First-principles data

We ran r2SCAN with HSE06 band edges on the $\mathrm{Mg_{Ti}}$ defect in Mg$_2$TiO$_4$ (dimagnesium titanate) (P4$_1$22) (remark: further charges may be stable) and found that its (-/2-) double acceptor level above the valence band is 2.17 eV and its (-/2-) double acceptor level below the conduction band is 3.07 eV.

We ran r2SCAN with HSE06 band edges on the $\mathrm{C_{Ga}}$ defect in TaPtGa (F$\bar{4}$3m) (remark: further charges may be stable) and found that its (+/2-) transition level above the valence band is 1.04 eV, its (+/2-) transition level below the conduction band is 0.59 eV, its (2-/3-) triple acceptor level above the valence band is 1.09 eV and its (2-/3-) triple acceptor level below the conduction band is 0.54 eV.

We ran r2SCAN with HSE06 band edges on the $\mathrm{V_{Si}}$ defect in tetragonal silicon(IV) sulfide (remark: further charges may be stable) and found that its (2-/3-) triple acceptor level above the valence band is 3.73 eV, its (2-/3-) triple acceptor level below the conduction band is 0.47 eV, its (3-/4-) transition level above the valence band is 3.81 eV and its (3-/4-) transition level below the conduction band is 0.40 eV.

When the $\mathrm{V_{Ga}}$ defect in Ga$_2$Te$_3$ (digallium tritelluride) (Cc) (4a site at (0, 0.09, 0)) is calculated with HSE06 (remark: further charges may be stable), the (-/3-) transition level above the valence band is 1.07 eV and the (-/3-) transition level below the conduction band is 0.28 eV.

We ran r2SCAN with HSE06 band edges on the $\mathrm{V_{Si}}$ defect in X2 phase yttrium monosilicate and found that its (0/-) acceptor level above the valence band is 2.44 eV, its (0/-) acceptor level below the conduction band is 4.07 eV, its (-/2-) double acceptor level above the valence band is 2.80 eV, its (-/2-) double acceptor level below the conduction band is 3.71 eV, its (2-/4-) transition level above the valence band is 3.26 eV and its (2-/4-) transition level below the conduction band is 3.25 eV.

We ran DD-RSH-CAM on the $\mathrm{Cu_{Ga}}$ defect in zinc-blende gallium(III) arsenide (F$\bar{4}$3m) (remark: further charges may be stable) and found that its (-/2-) double acceptor level above the valence band is 0.86 eV and its (-/2-) double acceptor level below the conduction band is 0.67 eV. When GaAs (F-43m) is measured, the defect level above the valence band is 0.45 eV (for Cu, acceptor, second level (-/=), Ga site) and the defect level above the valence band is 0.14 eV (for Cu, acceptor, second of five levels).

When the $\mathrm{V_{O}}$–$\mathrm{Zr_{Hf}}$ complex in HfO$_2$ (hafnium dioxide) (Pca2$_1$) is calculated with HSE06, the (-/2-) double acceptor level above the valence band is 5.43 eV and the (-/2-) double acceptor level below the conduction band is 0.66 eV.

When F on Se's site in InSbSe (Pm) (site 1b at 0.08 0.5 0.81) is calculated with HSE06, the (+/-) transition level above the valence band is 0.98 eV and the (+/-) transition level below the conduction band is 0.38 eV.

When the $\mathrm{V_{Te}}$ defect in Bi$_2$TeO$_6$ (P2$_1$/c) is calculated with r2SCAN with HSE06 band edges, the (4+/3+) transition level above the valence band is 0.01 eV, the (4+/3+) transition level below the conduction band is 4.90 eV, the (2-/3-) triple acceptor level above the valence band is 2.15 eV, the (2-/3-) triple acceptor level below the conduction band is 2.77 eV, the (3-/6-) transition level above the valence band is 2.77 eV and the (3-/6-) transition level below the conduction band is 2.14 eV.

When the $\mathrm{Li_{Zn}}$ defect in CuZnGaSe$_3$ (Cm) is calculated with r2SCAN with HSE06 band edges, the (0/-) acceptor level above the valence band is 0.04 eV and the (0/-) acceptor level below the conduction band is 1.15 eV.

When the $\mathrm{Mg_{In}}$ defect in ZnInAsTe (R3m) is calculated with r2SCAN+rVV10 with HSE06 band edges, the (0/-) acceptor level above the valence band is 0.04 eV and the (0/-) acceptor level below the conduction band is 0.98 eV.

When the $\mathrm{V_{O}}$ defect in Ag$_2$CdO$_4$ (I4$_1$/a) is calculated with HSE06, the (2+/+) double donor level above the valence band is 0.30 eV, the (2+/+) double donor level below the conduction band is 1.85 eV, the (+/0) donor level above the valence band is 0.99 eV, the (+/0) donor level below the conduction band is 1.16 eV, the (0/-) acceptor level above the valence band is 1.75 eV and the (0/-) acceptor level below the conduction band is 0.40 eV.

We ran PBE0 on the $\mathrm{F_{i}}$–$\mathrm{Zn_{In}}$ complex in bixbyite indium sesquioxide (Ia$\bar{3}$) (remark: Zn_In–F_i(+1) can rearrange into a lower defect; Zn_In–F_i(0) can rearrange into a lower defect; the host may rearrange around Zn_In–F_i(0); Zn_In–F_i can rearrange into a lower defect) and found that its (+/0) donor level above the valence band is 0.74 eV.

When the $\mathrm{F_{O}}$ defect in Sr$_3$InRhO$_6$ (R$\bar{3}$c) is calculated with r2SCAN with HSE06 band edges (remark: further charges may be stable), the (+/0) donor level above the valence band is 2.30 eV, the (+/0) donor level below the conduction band is 1.02 eV, the (0/-) acceptor level above the valence band is 2.73 eV and the (0/-) acceptor level below the conduction band is 0.59 eV.

When the $\mathrm{V_{O}}$ defect in RbZn$_4$(BO$_3$)$_3$ (P2/c) (at (x, y, z) = (0.04, 0.25, 0.89), Wyckoff 4g) is calculated with DD-RSH-CAM (remark: further charges may be stable), the (2+/0) transition level above the valence band is 4.04 eV and the (2+/0) transition level below the conduction band is 3.26 eV.

We ran HSE06 on the $\mathrm{Cl_{O}}$ defect in Na$_5$Pr$_4$Si$_4$O$_{16}$F (I$\bar{4}$) (at (x, y, z) = (0.11, 0.38, 0.03), Wyckoff 8g) (remark: 4f levels left out) and found that its (+/-) transition level above the valence band is 5.10 eV and its (+/-) transition level below the conduction band is 1.14 eV.

When N on S's site in SnS2 (R-3m) (site 6c at 0 0 0.14) is calculated with r2SCAN+rVV10 with HSE06 band edges, the (2+/+) double donor level above the valence band is 0.27 eV, the (2+/+) double donor level below the conduction band is 2.00 eV, the (+/0) donor level above the valence band is 0.72 eV, the (+/0) donor level below the conduction band is 1.54 eV, the (0/-) acceptor level above the valence band is 1.34 eV and the (0/-) acceptor level below the conduction band is 0.92 eV.

We ran r2SCAN with HSE06 band edges on Hf on Lu's site in Lu4Hf3O12 (P-1) (site 2i at 0.39 0.7 0.87) (remark: further charges may be stable) and found that its (+/-) transition level above the valence band is 5.36 eV and its (+/-) transition level below the conduction band is 0.84 eV.

We ran r2SCAN with HSE06 band edges on the $\mathrm{V_{B}}$ defect in RbBS$_3$ (P2$_1$/c) (remark: further charges may be stable) and found that its (2-/3-) triple acceptor level above the valence band is 2.63 eV and its (2-/3-) triple acceptor level below the conduction band is 0.84 eV.

When F on S's site in 8H-ZnS (P63mc) (site 2b at 1/3 2/3 0.84) is calculated with DD-RSH-CAM, the (+/-) transition level above the valence band is 3.09 eV and the (+/-) transition level below the conduction band is 1.01 eV.

When the $\mathrm{V_{Ag}}$ defect in AgPS (Pnma) is calculated with r2SCAN with HSE06 band edges, the (0/-) acceptor level above the valence band is 0.05 eV and the (0/-) acceptor level below the conduction band is 0.84 eV.

When Cr on Na's site in Na2AuSb (Cmcm) is calculated with HSE06, the (+/0) donor level above the valence band is 0.15 eV and the (+/0) donor level below the conduction band is 0.52 eV.

We ran HSE06 on the $\mathrm{Cd_{Se}}$ defect in ordered Mg$_{0.5}$Cd$_{0.5}$Se (P3m1) (1a site at (0, 0, 0.63)) and found that its (2+/+) double donor level above the valence band is 1.77 eV, its (2+/+) double donor level below the conduction band is 0.59 eV, its (+/0) donor level above the valence band is 1.84 eV and its (+/0) donor level below the conduction band is 0.52 eV.

When the $\mathrm{Se_{Zn}}$ defect in defect chalcopyrite zinc aluminum selenide is calculated with r2SCAN with HSE06 band edges (remark: further charges may be stable), the (2+/+) double donor level above the valence band is 0.30 eV, the (2+/+) double donor level below the conduction band is 2.99 eV, the (+/0) donor level above the valence band is 0.84 eV, the (+/0) donor level below the conduction band is 2.46 eV, the (0/2-) transition level above the valence band is 2.05 eV and the (0/2-) transition level below the conduction band is 1.25 eV.

We ran r2SCAN+rVV10 with HSE06 band edges on the $\mathrm{Li_{Hg}}$ defect in ordered Hg$_{0.5}$Cd$_{0.5}$Te (P$\bar{4}$m2) and found that its (0/-) acceptor level above the valence band is 0.02 eV and its (0/-) acceptor level below the conduction band is 0.70 eV.

When the $\mathrm{As_{Se}}$ defect in alpha-tin(II) selenide (Pnma) is calculated with r2SCAN+rVV10 with HSE06 band edges, the (0/-) acceptor level above the valence band is 0.14 eV and the (0/-) acceptor level below the conduction band is 0.91 eV.

We ran r2SCAN on the $\mathrm{F_{O}}$–$\mathrm{C_{O}}$ complex in baddeleyite (zirconium oxide) (remark: C_O–F_O(+7) may not be converged) and found that its (7+/5+) transition level above the valence band is 1.41 eV.

We ran DD-RSH-CAM on the $\mathrm{Zr_{Sc}}$ defect in Sr$_3$Sc$_2$O$_6$ (I4/mmm) (remark: further charges may be stable) and found that its (+/0) donor level above the valence band is 4.61 eV and its (+/0) donor level below the conduction band is 0.90 eV.

When the $\mathrm{V_{N}}$–$\mathrm{C_{B}}$ complex in BN (boron nitride) (F$\bar{4}$3m) is calculated with HSE06 (remark: C_B–v_N(-2) can rearrange into a lower defect; the host may rearrange around C_B–v_N(-2); C_B–v_N can rearrange into a lower defect), the (0/2-) transition level above the valence band is 4.86 eV and the (0/2-) transition level below the conduction band is 0.93 eV.

When V on Ti's site in Bi2Ti2O7 (C2/m) is calculated with HSE06, the (+/0) donor level above the valence band is 2.29 eV, the (+/0) donor level below the conduction band is 1.57 eV, the (0/-) acceptor level above the valence band is 2.58 eV and the (0/-) acceptor level below the conduction band is 1.28 eV.

When the $\mathrm{H_{i}}$ defect in CuHg$_2$BS$_4$ (I$\bar{4}$) is calculated with HSE06, the (+/0) donor level above the valence band is 1.25 eV and the (+/0) donor level below the conduction band is 0.00 eV.

We ran HSE06 on Te on W's site in BaW2TeO9 (P21) (site 2a at 0.28 0.52 0.26) and found that its (2+/0) transition level above the valence band is 0.97 eV, its (2+/0) transition level below the conduction band is 3.64 eV, its (0/2-) transition level above the valence band is 3.16 eV and its (0/2-) transition level below the conduction band is 1.45 eV.